crystal  space group  case  theory  remark  result
ordered SrIn0.5Al3.5  C222, #21  -  PET-OMat-S (machine-learned potential)  -  bulk modulus 51 GPa
NiCu2  Immm, #71  (100)-oriented surface, 3.7 Å thick layer  DFT-PBEsol  -  specific surface energy 2.2 J/m2
ordered Sc0.8In0.2N  I4/m, #87  (001)-oriented surface, 9.1 Å thick layer  DFT-PBE  -  computed band-gap energy 1.2 eV
Cu3AgBr4  P-42m, #111  neutral silver vacancy, biaxial ε∥ = -2%, (001) plane in the ordered lattice's basis, cell size 32 atoms  GFN1-xTB (tight binding)  -  computed largest energy gap near the Fermi level 2.307 eV; computed energy gap between occupied and unoccupied states 0.000 eV
InAlO3  R3m, #160  neutral aluminum interstitial, 35-atom supercell, elemental reference states  PBE+D3  doubtful: it includes the strain energy of another functional's geometry  formation enthalpy 2.5 eV
Li4SrCaNb4O14  Amm2  -  DFT-PBEsol  -  mass per unit volume 4.510 g/cm^3; average nearest-neighbor distance ⟨dNN⟩ 1.979 Å; cell parameter a 5.544 Å; unit-cell parameter b 17.99 Å; unit-cell parameter c 5.546 Å; mean Sr–neighbor distance (12 nearest neighbors) 2.743 Å
B1 magnesium monosulfide  -  (110)-oriented surface, 9.2 Å thick layer  PW91  -  E_vac − E_CBM 3.5 eV
ZnAl3C3  R3m, #160  (11-20)-oriented surface, 6.8 Å thick layer  DFT-r2SCAN  -  D(E) averaged from about 0.2 eV below to about 0.2 eV above EF 0.411 states/eV per atom